First-principles data

* Mn substituting for Si at the tetragonal MoSi₂(110)/N-terminated TiN(111) coincidence interface, substitutional solute on the Si sublattice at 1.3 Å from the interfacial plane, 0.71 nm² per solute, 4:9 supercell matching, rotation 0.1°, in-plane strain in TiN of 0.9% and 0.6%: r2SCAN (remark: not checked against measurements; an idealized interface, with no sites tried inside the TiN) segregation energy relative to a substitutional site in bulk MoSi₂ (negative = favorable segregation) -1.04 eV
* Al substituting for Mo at the (103)[010] symmetric tilt grain boundary in C11b MoSi2, one solute atom per 0.99 nm²: RPBE (remark: not checked against measurements) solute segregation energy to the energetically preferred site from a substitutional site in bulk MoSi₂ (negative if bound) -0.55 eV